r2SCAN run on Tl2KCs3F9 (space group P-3m1, trigonal) finished: ΔHf = -2.55 eV per atom